near-interfacial V_O in an amorphous La2O3/SiO2 bilayer, both layers amorphous (interface 1, depth 4.9 Å into a-La2O3, 4 lanthanum neighbors) was studied in hybrid DFT (HSE06) (remark: one site in one model; the carrier is trapped on other atoms nearby), where its total spin moment in charge state -1 equals 1 μB, its smallest La-La interatomic distance across the vacant site (charge state -1) equals 4.65 Å and its largest atomic Hirshfeld spin population, on La, charge state -1 equals 0.22 μB. Within hybrid DFT (HSE06), Ti on Si's site near the interface of pseudomorphic Si0.75Ge0.25 on Si(001) (interface 1, 2.1 Å into Si0.75Ge0.25, 4×Si coordination) (remark: one site in one model) is found to have a total spin moment in charge state 0 of 0.00 μB, a length of the shortest bond formed by the Ti atom, with Si, charge state 0 of 2.497 Å and a Q(Ti) from IAO analysis, charge state 0 of 0.95 e. the C_O-H complex near the amorphous Al2O3/bixbyite In2O3(001) interface (in bixbyite In2O3, 6.2 Å from interface 1) was studied in hybrid DFT (HSE06) (remark: one site in one model), where its total spin moment in charge state 0 equals 1 μB and its largest atomic Hirshfeld spin population, on C, charge state 0 equals 0.56 μB. Zn on S's site in free-standing monolayer 2H-WS2 was studied in hybrid DFT (HSE06) (remark: such sites, shapes and spins missed their lab check), where its total magnetic moment (spin only) in charge state +1 equals 1 μB, its Zn–W bond length to the nearest neighbor (q = +1) equals 2.66 Å, its q_Bader(Zn), charge state +1 equals 0.47 e, its total magnetic moment (spin only) in charge state 0 equals 2 μB, its Zn–W bond length to the nearest neighbor (q = 0) equals 2.64 Å and its q_Bader(Zn), charge state 0 equals 0.40 e. Within hybrid DFT (HSE06), interstitial O atom in the vicinity of the a-Al2O3/a-InGa3Zn2O8 interface (5.8 Å into amorphous InGa3Zn2O8 from interface 1, bonded to 1 O at charge +2 and to 1 Ga + 2 In + 1 Zn at charge -2) (remark: one site in one model; the defect moves or rebonds away from this site; its depth differs with its charge) is found to have a total spin moment in charge state -2 of 0.00 μB, a length of the shortest bond formed by the O atom, with Ga, charge state -2 of 1.899 Å and a Q(O) from IAO analysis, charge state -2 of -0.91 e. Within hybrid DFT (HSE06), an O vacancy with added N near the interface of amorphous Al2O3 on ZnO(11-20) (ZnO side of interface 1, d = 0.5 Å) (remark: one site in one model; the defect moves or rebonds away from this site; its depth differs with its charge) is found to have a total spin moment in charge state +4 of 1 μB, a length of the shortest bond formed by the N atom, with O, charge state +4 of 1.332 Å, a Q(N) from IAO analysis, charge state +4 of -0.07 e and a largest atomic Hirshfeld spin population, on N, charge state +4 of 0.56 μB. interstitial O atom in the vicinity of the a-Al2O3/a-InGaZn4O7 interface (depth of 0.1 Å in amorphous Al2O3 from interface 1, 2 O neighbor(s) in charge state +2, 2 Al and 3 Zn neighbor(s) in charge state -2) was studied in hybrid DFT (HSE06) (remark: one site in one model), where its total spin moment in charge state 0 equals 0.00 μB, its closest-neighbor bond length of the O atom, to another O, charge state 0 equals 1.469 Å and its Q(O) from IAO analysis, charge state 0 equals -0.53 e. Within hybrid DFT (HSE06), interstitial oxygen close to the interface between Al2SiO5 and GaN(0001) (4.6 Å into a-Al2SiO5 from interface 2, N-face GaN(000-1)/a-Al2SiO5, bonded to 2 Al + 1 O for q = 0, to 2 Al for q = -2) (remark: one site in one model) is found to have a total spin moment in charge state 0 of 0.00 μB, a closest-neighbor bond length of the O atom, to another O, charge state 0 of 1.466 Å and a Q(O) from IAO analysis, charge state 0 of -0.46 e. an interstitial H atom near the interface of Al0.5Ga0.5N strained in-plane to GaN(0001) (6.3 Å from interface 1 toward the Al0.5Ga0.5N interior, Ga-face ((0001)) GaN abutting Al0.5Ga0.5N, relaxed to 1 Ga + 1 N bonds at charge +1 and to 2 Al + 1 Ga bonds at charge -1) was studied in hybrid DFT (HSE06) (remark: one site in one model; the H stays a proton, with its electrons on the stack's own atoms), where its total spin moment in charge state 0 equals 1 μB, its length of the shortest bond formed by the H atom, with N, charge state 0 equals 1.063 Å, its Q(H) from IAO analysis, charge state 0 equals 0.19 e and its largest atomic Hirshfeld spin population, on Ga, charge state 0 equals 0.32 μB. V_O–2H complex near the interface of m-HfO2(001) on a-SiO2 (defect depth 0.7 Å from interface 1, host m-HfO2) was studied in hybrid DFT (HSE06) (remark: one site in one model; the passivant doesn't stay bonded at the defect; its depth differs with its charge), where its total spin moment in charge state +4 equals 0.00 μB. N_O defect near the interface between amorphous SiO2 and the amorphous InGaZnO4 beneath it (distance to interface 1 = 3.0 Å, in a-InGaZnO4, nearest neighbors 1 × Ga, 1 × In, 2 × Zn) was studied in hybrid DFT (HSE06) (remark: one site in one model; its depth differs with its charge), where its total spin moment in charge state +3 equals 0.00 μB, its length of the shortest bond formed by the N atom, with O, charge state +3 equals 1.414 Å and its Q(N) from IAO analysis, charge state +3 equals -0.17 e. Within hybrid DFT (HSE06), interstitial Cl near the interface of HfO2/SiO2 on Si(001) (model 2) (1.7 Å into the amorphous SiO2 from interface 4, the lower (001) face of Si against SiO2, bonded to 1 Si at charge +1, bonded to 1 Hf + 1 Si at charge -1) (remark: one site in one model; its depth differs with its charge) is found to have a total spin moment in charge state -1 of 0.00 μB, a length of the shortest bond formed by the Cl atom, with Si, charge state -1 of 2.111 Å and a Q(Cl) from IAO analysis, charge state -1 of -0.21 e.